First-principles data

- Ag2FeSnSe4 in Pmn21, (110) surface, ending in Sn over Se: r2SCAN+rVV10 out-of-plane displacement of outer tin atoms (positive away from the slab centre) 0.36 Å
- Ca2BiFeO6 in C2/m, (111) surface, ending in O over O and O: r2SCAN+U out-of-plane displacement of outer oxygen atoms (positive away from the slab centre) -0.20 Å
- BaMg4Si3 in P4/mmm, (001) slab, top layer a half layer of Ba, then Si: r2SCAN out-of-plane displacement of outer barium atoms (positive away from the slab centre) 0.02 Å
- CuSiO3 in Pmma, (001) surface, ending in O (out of SiO) over Si (out of SiO) and 2 O: r2SCAN+rVV10 out-of-plane displacement of outer oxygen atoms (positive away from the slab centre) -0.01 Å
- SrIn3 in P6_3/mmc, (0001) slab, top layer SrIn3, then SrIn3: r2SCAN out-of-plane displacement of outer strontium atoms (positive away from the slab centre) -0.06 Å, out-of-plane displacement of outer indium atoms (positive away from the slab centre) -0.07 Å
- ZrTeSeS in P21/m, (10-1) surface, ending in Se over Zr: r2SCAN+rVV10 out-of-plane displacement of outer selenium atoms (positive away from the slab centre) 0.03 Å
- cubic BaNbO3, (111) slab, top layer a half layer of Nb, then BaO3: r2SCAN out-of-plane displacement of outer niobium atoms (positive away from the slab centre) -0.44 Å
- C6H8ClCuN2 in C2/c, (100) surface, ending in H2Cl over 2 C: r2SCAN+rVV10 out-of-plane displacement of outer chlorine atoms (positive away from the slab centre) -0.05 Å
- Bi2OS2 in P4/nmm, (100) slab, top layer Bi2OS2, then Bi2OS2: r2SCAN+rVV10 out-of-plane displacement of outer oxygen atoms (positive away from the slab centre) -0.19 Å, out-of-plane displacement of outer sulfur atoms (positive away from the slab centre) -0.01 Å
- CuSb6O8(SO4)2 in P-1, (001) slab, top layer O, then O and S: r2SCAN+rVV10 out-of-plane displacement of outer oxygen atoms (positive away from the slab centre) 0.01 Å
- ordered Ba0.5Ca0.5O2 in P-1, (110) slab, top layer O, then O and BaCa: r2SCAN out-of-plane displacement of outer oxygen atoms (positive away from the slab centre) -0.06 Å
- Zr6SiSb2 in P-62m, (10-10) surface, ending in Zr over Sb: r2SCAN out-of-plane displacement of outer zirconium atoms (positive away from the slab centre) -0.28 Å